Calculations on a Zn atom (bonded to 4 O; 2.57 Å from the defect) at interstitial H (charge -1; as a hydroxyl; nearest metals Zn at 2.3 Å, Zn at 2.5 Å, Zn at 2.6 Å, In at 2.7 Å and Ga at 3.3 Å) in non-crystalline InGaZnO4 with HSE06 on r²SCAN geometries (remark: such values missed their lab check; a learned potential made the glass; it may ionize in a larger cell; metals trap two of the electrons, and in HSE06 such forms are almost never as stable as charge +1) yield a C_Q(⁶⁷Zn) of -18.7 MHz.